{"compound": "Cs2PdH2", "space_group": "I4/mmm", "system": "Ba substituting for Cs, 1 in 10", "method": "SCAN+rVV10", "calculated largest gap near E_F [eV]": 1.561, "calculated E_LUMO − E_HOMO [eV]": 0.000}
{"compound": "Al3As4In2P", "space_group": "R3m", "method": "PBEsol", "calculated largest gap near E_F [eV]": 0.580, "calculated E_LUMO − E_HOMO [eV]": 0.580}